Computed values

Task: estimate the r2SCAN+rVV10 result for butanethiol adsorbed on NH/TiN(111) (1 ML, adsorbed at the next-layer N sites) (0.93 nm² cell).
Answer: minimum S(molecule)–H(surface) distance 2.70 Å and net Bader charge on the adsorbed molecule -0.01 e

Q: What does ωB97M-V//ωB97X-D3(BJ) give for the gas-phase dissociation Si(O)MeCl⁻ → SiOCl + CH3⁻ (remark: not checked against measurements)?
A: The dissociation energy (T = 0 K) is 4.62 eV.

Q: What does r2SCAN+rVV10 give for initially bare β-Si3N4(10-10), after replacing 6.0 N per nm² by 3 F each (1.32 nm² cell) (remark: a rebuilt layer, which a real surface needn't reach)?
A: The mean Bader charge of added F bonded to 1 Si is -0.86 e and the mean F-Si bond length for added fluorine bonded to 1 Si is 1.569 Å.

Q: What does CCSD(T)//ωB97X-D3(BJ) give for electron-impact ion-pair formation from gas-phase YCl$_2$Br giving YClBr⁺ and Cl⁻ (remark: not checked against measurements)?
A: The thermochemical threshold E$_{th}$(0 K) is 8.40 eV.

Q: What does r2SCAN give for an O atom (bonded to 3 In; 3.18 Å from the defect) at an O vacancy (charge 0; the missing O was bonded to 1 In, 1 Ga and 1 Zn; nearest metals Zn at 1.4 Å, Ga at 1.7 Å, In at 1.9 Å, Zn at 2.8 Å and Zn at 3.4 Å) in low-density amorphous structure of InGaZnO$_4$ at 5.53 grams per cubic centimetre (remark: not checked against measurements; a learned potential made the glass; with the core hole its sign may differ)?
A: The initial-state O 1s core-level shift (CLS) from the mean O binding energy in the defect-free film is -0.43 eV and the initial-state contribution to the O 1s binding energy shift, referenced to the same atom with no defect present is 0.06 eV.

Task: estimate the HSE06 on r2SCAN geometries result for an O atom (bonded to 1 Ga and 2 Zn at 1.84 to 1.94 Å) (the higher in coupling of 2 such) in amorphous InGaZnO_x (In/Ga/Zn molar ratio 1/1/2) (defect-free, quenched sample 6) (remark: such values missed their lab check; a learned potential made the glass).
Answer: nuclear quadrupole coupling constant C_Q of ¹⁷O 5.63 MHz

Task: estimate the PBE0-D3(BJ) result for the gas-phase reaction La(NiPr2)3 → LaH(NiPr2)2 + iPrN=CMe2 (remark: not checked against measurements).
Answer: heat of reaction at 298 K (ΔH, negative if exothermic) 184.5 kJ mol⁻¹ and entropy of reaction at 298 K and 1 bar 209 J/(mol K)

Q: What does RPBE//rev-vdW-DF2 give for the CH$_3$F adsorbate on Ir(111) (remark: the same calculation in rev-vdW-DF2 missed its lab check)?
A: The adsorption energy ΔE$_{ads}$ (exothermic negative) is 0.15 eV and the E$_{form}$ (ref. CH$_4$(g), HF(g), H$_2$(g)) is 1.36 eV.

Task: estimate the RPBE//rev-vdW-DF2 result for H adlayer on the mixed Co/Si-terminated CoSi(100) surface (1.17 nm² cell) (remark: not checked against measurements; lies above a mixture of thinner and denser layers in rev-vdW-DF2).
Answer: average formation energy per adsorbate at a coverage of 2.6 nm⁻², relative to gas-phase H$_2$ -0.11 eV and average formation energy per adsorbate at a coverage of 5.1 nm⁻², relative to gas-phase H$_2$ -0.11 eV

Task: estimate the B2GP-PLYP-D3(BJ)//ωB97X-D3(BJ) result for the gas-phase dissociative ionization e⁻ + 1,4-C6H4F2 → C6H4F (SMILES Fc1cc[c]cc1) + F⁺ + 2 e⁻ (parent molecule: 1,4-difluorobenzene) (remark: this method's mean absolute error is over its lab check's limit).
Answer: thermochemical threshold E$_{th}$(0 K) 22.76 eV

Task: estimate the CCSD(T)//ωB97X-D3(BJ) result for the gas-phase dissociative ionization e⁻ + PHF → PF + H⁺ + 2 e⁻ (remark: not checked against measurements).
Answer: thermochemical threshold E$_{th}$(0 K) 16.66 eV

Task: estimate the optB86b-vdW result for a bilayer of WSSe (S-W-Se from the bottom) on MoSSe (Se-Mo-S from the bottom) in AbA BaB stacking (sites lettered from the bottom, anions in capitals, strained to a common lattice) (remark: not checked against measurements).
Answer: calculated E$_{gap}$ 1.0 eV

Task: estimate the ωB97M-V//ωB97X-D3(BJ) result for the gas-phase electron-impact dissociative ionization NiCl$_2$(PH$_3$) + e⁻ → Cl⁺ + NiCl(PH$_3$) + 2e⁻ (remark: not checked against measurements; the double hybrid and the other functionals disagree).
Answer: thermochemical threshold E$_{th}$(0 K) 15.83 eV

Task: estimate the PBEsol result for P21/c Hf$_{0.25}$Zr$_{0.75}$O$_2$ with 3.12% of the cations replaced by Ce (stress-free, one quasi-random Zr24Hf7CeO64 cell).
Answer: direction-averaged clamped-strain static permittivity 20.5, lowest principal clamped static permittivity ε^S 16.9, intermediate principal static κ at fixed strain 21.3 and ε$_{max}$^S (static, largest principal value) 23.4

Task: estimate the r2SCAN result for an excess fluorine atom in a-Ta$_2$N (mean over cells, without zero-point energy) (remark: not checked against measurements; a cell of the glass isn't fully settled; a most stable site has a host atom moved to another place, and a lower one may have been missed; for H in metallic glasses such barriers are mostly above the measured ones; a learned potential made the glass).
Answer: activation energy for diffusion 2.81 eV

Q: What does HSE06 ΔSCF on r2SCAN+rVV10 geometries give for an O atom (in OH; bonded to H, and to Si of the surface; accepting an H bond from O) of reacted O2 (split into 2 × OH (with H from the slab, on Si)) on Si-face 4H-SiC(0001) with 1 ML of H in on-top sites (coverage 1.02 per nm²) (remark: other products may be lower)?
A: The O 1s binding energy (referenced to the vacuum level of the adsorbate-free surface, calibrated to one measured line) is 537.56 eV.

Q: What does RPBE on rescaled r2SCAN geometries give for a free-standing 0.64 nm thick (110) film of IrAl in Pm-3m (3 atomic layers, with 7.9 N atoms/nm² adsorbed in an ordered layer on the top face, 300 K, current along [001]) (remark: not checked against measurements)?
A: The G$_{ball}$/W is 7.93 G₀/nm, the ballistic conductance per unit cross-sectional area is 0.956 ×10¹⁵ S/m², the (G$_{bal}$/A)/(G$_{bal}$/A)_bulk is 2.77, the (σ/τ)/(σ/τ)_bulk at equal constant τ is 1.85 and the ballistic conductance normalized to the clean-film value in the same crystallographic direction is 0.917.

Task: estimate the r2SCAN molecular dynamics result for one impact of a neutral 5 eV H atom on bare silicon (100) with p(2×2) dimer buckling (incident along the normal, on a line that passes 1.79 Å from Si at the top and 0.84 Å from Si 1.4 Å below the top, slab at 0 K, depths below the host's highest atom, negative above it) (remark: the slab is thin for this impact; one trajectory, not a mean).
Answer: projectile depth at 11.8 fs 1.14 Å, projectile depth at 13.8 fs 1.59 Å, projectile depth at 29.5 fs 4.89 Å, projectile depth at 31.3 fs 4.72 Å, projectile depth at 54 fs 6.81 Å and projectile depth at 78 fs 9.77 Å

Q: What does HSE06 give for Au_Mo point defect in suspended monolayer 2H-MoSe$_2$ (remark: the spin is unsure; such sites, shapes and spins missed their lab check)?
A: The spin magnetic moment per supercell, charge state 0 is 3 μB.

Task: estimate the rev-vdW-DF2 result for A15 V3Si in Pm-3n.
Answer: nearest Si–V separation 2.615 Å and d$_{min}$(V-V) 2.339 Å

Task: estimate the HSE06 result for a Ni interstitial in α-aluminium oxide in R$\bar{3}$c, rhombohedral (in its lowest form at each charge) (remark: the supercell may bias an open shell's anisotropy; not checked against measurements).
Answer: formation enthalpy change ΔH$_f$ of the defect (q = +1, E$_F$ = E$_{VBM}$) at -1.5% hydrostatic volumetric strain 257 meV, formation enthalpy change ΔH$_f$ of the defect (q = +1, E$_F$ = E$_{VBM}$) at +1.5% hydrostatic volumetric strain -248 meV, formation energy at -2% (001) biaxial strain relative to the unstrained crystal, charge state +1, Fermi level at the valence band maximum 413 meV, formation energy at +2% (001) biaxial strain relative to the unstrained crystal, charge state +1, Fermi level at the valence band maximum -182 meV, formation energy at -1% strain under [100] uniaxial stress relative to the unstrained crystal, charge state +1, energetically most favourable orientation, Fermi level at the valence band maximum 57 meV and formation energy at +1% strain under [100] uniaxial stress relative to the unstrained crystal, charge state +1, energetically most favourable orientation, Fermi level at the valence band maximum -57 meV

Task: estimate the r2SCAN+rVV10 result for wurtzite-type AlN with beryllium substituted on 8.33% and germanium on 8.33% of the cation sites (stress-free, one quasi-random Al40Be4Ge4N48 cell).
Answer: average Bader charge per Al atom 2.50 e, average Bader charge per Be atom 1.73 e, average Bader charge per Ge atom 2.07 e and average Bader charge per N atom -2.40 e

Q: What does PBEsol (partly with r2SCAN force constants) + T-matrix and Boltzmann transport give for a substitutional Ba impurity at the Ga site in hexagonal gallium(III) nitride (charge -1, no free-carrier scattering, 1e20 defects/cm³, 300 K, relaxation-time approximation) (remark: the same calculation in r2SCAN missed its lab check on dopants that give free carriers; the defect's scattering is probably a little low; from a small supercell, whose images affect the defect strongly)?
A: The phonon frequency at 50% cumulative lattice thermal conductivity is 3.3 THz and the phonon mean free path ℓ at which the normalised accumulated κ is 50% is 120 nm.

Q: What does r2SCAN+rVV10 give for fluorine-modified amorphous HfO$_2$ (bare starting surface, 0.8 substitutions/nm², each replacing one O with 2 F) (1.20 nm² cell) (remark: from a provisional projection; one patch of a glass that a learned potential made)?
A: The mean F-Hf ICOHP for added F bonded to 1 Hf is -7.20 eV and the ⟨ICOBI⟩(F–Hf), added F, CN_Hf = 1 is 0.86.

Q: What does ωB97M-V//ωB97X-D3(BJ) give for the reaction HfCl$_4$(g) + Si$_2$H$_6$(g) → Hf(SiH$_3$)Cl$_3$(g) + SiH$_3$Cl(g) (remark: not checked against measurements)?
A: The heat of reaction ΔH at 298 K is 108.9 kJ mol⁻¹, the Gibbs free energy of reaction at 100 °C and 1 bar is 102.4 kJ mol⁻¹, the Gibbs free energy of reaction at 200 °C and 1 bar is 101.3 kJ mol⁻¹, the Gibbs free energy of reaction at 300 °C and 1 bar is 100.3 kJ mol⁻¹ and the Gibbs free energy of reaction at 400 °C and 1 bar is 99.4 kJ mol⁻¹.

Task: estimate the RPBE//rev-vdW-DF2 result for the reaction RuO3* → RuO2* + O* on Al-terminated RuAl(100) (remark: this method puts whole depositions too far uphill).
Answer: ΔE of reaction with adsorbates at infinite separation -1.14 eV

Q: What does LAK on r2SCAN geometries give for an O atom (bonded to 2 In and 2 Zn; 3.85 Å from the defect) at interstitial H (charge +1; as a hydroxyl; nearest metals Zn at 2.2 Å, Ga at 2.4 Å, In at 2.5 Å, In at 2.8 Å and In at 2.9 Å) in amorphous InGaZnO_x (In/Ga/Zn molar ratio 5/1/3) (remark: such values missed their lab check; a learned potential made the glass)?
A: The nuclear quadrupole coupling constant C_Q of ¹⁷O is 1.91 MHz.

Q: What does rev-vdW-DF2 with spin-orbit coupling give for a 5-layer stack of MoS2 in AbA CaC AcA CaC AcA stacking (sites lettered from the bottom, anions in capitals) (remark: not checked against measurements)?
A: The E$_C$ − E$_{vac}$,top at 0.53 of the Γ→K path is -4.610 eV, the projected weight of the lowest-energy conduction band state on layer 1 from the bottom is 5 %, the projected weight of the lowest-energy conduction band state on layer 2 from the bottom is 23 %, the projected weight of the lowest-energy conduction band state on layer 3 from the bottom is 31 %, the projected weight of the lowest-energy conduction band state on layer 4 from the bottom is 31 % and the projected weight of the lowest-energy conduction band state on layer 5 from the bottom is 10 %.

Q: What does PBE0-D3(BJ)//ωB97X-D3(BJ) give for the gas-phase dissociative electron attachment e⁻ + AlCl2(OPh) → AlCl(OPh) + Cl⁻ (remark: not checked against measurements)?
A: The thermochemical threshold E$_{th}$(0 K) is 1.35 eV.

Task: estimate the PBE0-D3(BJ) result for gaseous Si2H6.
Answer: dipole moment 0.00 D, E$_{HOMO}$ -8.38 eV, calculated energy difference between the LUMO and the HOMO 8.18 eV, vibrational zero-point energy 127.6 kJ mol⁻¹, S⦵(298 K) 274 J/(mol K) and harmonic wavenumber of the most intense infrared absorption 834 1/cm

Q: What does r2SCAN with semicore states give for an O atom (bonded to 2 In and 2 Ga at 1.92 to 2.32 Å) in amorphous In-Ga mixed oxide with a molar In-to-Ga ratio of 1:1 (defect-free, quenched sample 1) (remark: such values missed their lab check; a learned potential made the glass)?
A: The nuclear quadrupole coupling constant C_Q of ¹⁷O is 3.50 MHz.

Q: What does transition-state theory on HSE06-D3(BJ)//r2SCAN+rVV10 give for MoOCl4 adsorbed on a full inhibitor layer of ethanol (bound by EtOH + OH* → C2H5O* + H2O; 3.4 per nm²) on amorphous SiO$_2$ with 4.1 OH per 100 Å² of surface (1.45 nm² cell, gas at 10 Pa) (remark: not checked against measurements; one patch of a glass that a learned potential made; the slab has a lower form; with estimated vibrations)?
A: The log10 of the equilibrium fractional coverage by the intact molecule at 400 °C, ignoring reactions is -7.7.